Calculated properties

| crystal | symmetry | case | functional | remark | result |
|---|---|---|---|---|---|
| ordered Ba0.5Sr0.5Zr0.5Ti0.5O3 | F-43m, no. 216 | +4.5% uniaxial strain along [001], other dimensions held | GLLB-SC | - | CBM effective mass 0.87 mₑ |
| Hg3SSe2 | P3m1, no. 156 | +1% uniaxial strain along [0001] | GGA-PBEsol | - | energy difference ΔE with respect to the unstrained lattice 0.520 meV/atom; uniaxial normal stress (compression negative) 0.619 GPa |
| NbIr2Co | P4/mmm, no. 123 | - | DFT-LDA | - | density of states N(E) averaged over approximately E_F ± 0.2 eV 0.553 states/eV per atom; Fermi velocity averaged over the Fermi surface 4.671 10⁵ m/s |
| MgBi2O6 | P-31m, no. 162 | - | MACE-MPA-0 (machine-learned potential) | - | bulk modulus B 100 GPa |
| Ag8Cu | P-3m1 | - | r²SCAN | - | density of states N(E) averaged over approximately E_F ± 0.2 eV 0.260 states/eV per atom |
| Cr4Zn2CAs | P-3m1, no. 164 | - | HSE | - | total magnetic moment per atom 1.8 μ_B/atom |
| Sr2Fe2OSe2F2 | I4/mmm, no. 139 | spins alternating (101) planes | BEEF-vdW | doubtful: the gap is so narrow that the bands may be crossed or inverted | calculated electronic band gap 0.1 eV |
| Au4Ag2Bi3 | C2/m, no. 12 | on the lattice of Au4Ag2In3 | GGA-PBEsol | - | bulk modulus B 170 GPa |
| Na2YBiO4 | P2/m, no. 10 | - | optB88-vdW | - | hole effective mass (harmonic mean over directions) 1.019 mₑ |
| HfZr2Se6 | P-31c, no. 163 | +1% biaxial strain in the (0001) plane | rev-vdW-DF2 | doubtful: the gap is so narrow that the bands may be inverted | hole effective mass (harmonic mean over directions) 0.424 mₑ |
| Mo2Co5Rh | Amm2 | - | r²SCAN | - | calculated electronic band gap 0.0 eV |
| Hf3S3Se2Te | Cm, no. 8 | - | rev-vdW-DF2 | - | mean atomic volume 24 Å3/atom |